At the r2SCAN on HSE06 geometries level, a defect pair of substitutional fluorine on the oxygen site and a hydrogen interstitial defect (F_O–Hᵢ) in α-alumina (charge -1, spin 1/2, about C1 symmetry, nucleus: Al with 1 H at 1.58 Å and 5 O at 1.88 to 2.15 Å, 3.6 Å from the atom with the most spin) (remark: this charge is never the stable one) shows a quadrupole coupling eQVzz/h of ²⁷Al of -14.3 MHz and a net spin on the atom (in its Voronoi cell) of 0.041 electrons.